a-Si2N2O (1.7 NH2 nm⁻², 3.4 OH nm⁻², 3.4 NH nm⁻²), etch step (*NH)(*O)SiF2 + HF(g) + HF(g) → (*NH)SiF3 + *OH + HF(g) (HF breaking the Si-O back bond, with a second HF as the proton's relay; once the site has reacted with 1 HF), at the Si initially bonded to F at 1.58 and 1.60 Å, O at 1.62 Å and N at 1.68 Å, breaking its 1.62 Å bond, 1.18 nm² cell
functional: RPBE//r2SCAN+rVV10
remark: not checked against measurements; a better way to the gas may need less; its edge-sharing tetrahedra may be unusually reactive; one patch of a glass that a learned potential made; one site of one small amorphous model; the surface is metastable, as it has a lower form
desorption energy of the gaseous product: 0.28 eV

Nb(110) with 7.3×10¹⁴ F/cm² on its terrace, etch step *NbOF + *F → NbOF2(g) (the Nb is an adatom, and takes F from the terrace), 1.23 nm² supercell
functional: rev-vdW-DF2//r2SCAN+rVV10
remark: not checked against measurements; its electronic state is in doubt; the open-shell product is less sure
desorption energy of the gaseous product: 3.83 eV

GaN(10-10) surface with one NH2 bonded to each topmost Ga atom and one H to each topmost N atom, reaction N-H* + Ti(NMe2)4 → N-Ti(NMe2)3* + HNMe2 (first ligand exchange), cell area 0.99 nm²
functional: rev-vdW-DF2//r2SCAN+rVV10
remark: not checked against measurements; includes a rearrangement after desorption
desorption energy of the gaseous product: -0.22 eV

bare ZrN(100), etch step *Zr + *NH2 + HF(g) → *Zr-F + NH3(g) (HF turning NH2 into NH3; once the site has reacted with 2 HF), 1.36 nm² cell
functional: rev-vdW-DF2//r2SCAN+rVV10
remark: not checked against measurements; a better way to the gas may need less
desorption energy of the gaseous product: 1.62 eV

hydroxyl-terminated α-Al2O3(0001), 15.3 bridging OH per nm², reaction O-H* + Mn(EtCp)2 → O-Mn(EtCp)* + EtCpH (first ligand exchange), 1.37 nm² supercell
functional: RPBE//r2SCAN+rVV10
remark: not checked against measurements
desorption energy of the gaseous product: -0.32 eV

β-Si3N4(0001) surface with 6.0 F atoms and 6.0 NH groups per nm², etch step (*N)2(*NH)SiF + HF(g) + H2O(g) → (*N)(*NH)SiF2 + *NH + H2O(g) (HF breaking the Si-N back bond (to *N), with H2O as the proton's relay), cell area 1.50 nm²
functional: HSE06-D3(BJ)//r2SCAN+rVV10 with a CCSD(T) cluster correction
remark: not checked against measurements; a better way to the gas may need less
desorption energy of the gaseous product: 0.39 eV

α-cristobalite SiO2(101) with a single-silanol density of 4.9 × 10^14 cm⁻², etch step (*O)3SiF + HF(g) + HF(g) → (*O)2SiF2 + *OH + HF(g) (HF breaking the Si-O back bond, with a second HF as the proton's relay), 1.63 nm² supercell
functional: rev-vdW-DF2//r2SCAN+rVV10
remark: not checked against measurements; a better way to the gas may need less
desorption energy of the gaseous product: 0.35 eV